| compound | system | theory | remark | infrared intensity (per cell, field normal to the surface) [km/mol] |
|---|---|---|---|---|
| fully passivated Si(100)-2×1 with one OH on each dimer atom along one side of the row and one H on each along the other | band of the torsion of CH3 bonded to C (mixed with the skeletal bend at Hf bonded to three N and O; skeletal bend at N bonded to two C and Hf; one mode per cell) at the reacting site after the step O-H* + Hf(NEtMe)4 → O-Hf(NEtMe)3* + HNEtMe, 1.2 nm² per periodic cell | r2SCAN+rVV10 | not checked against measurements; this method's intensities are noisy on Si and Ge, and weak ones by twofold or more; the product may have lower forms | 1.3 |
| hydroxylated (101) face of α-cristobalite SiO2 with 4.9 OH nm⁻² present as single silanols | band of the bend of OH bonded to Si (the higher in wavenumber of 2 such; one mode per cell) at the reacting site after the step O-H* + SiH3(NiPr2) → O-SiH3* + HNiPr2, 1.6 nm² per periodic cell | r2SCAN+rVV10 | not checked against measurements; the product may have lower forms; less sure, as it couples to atoms that were held | 44 |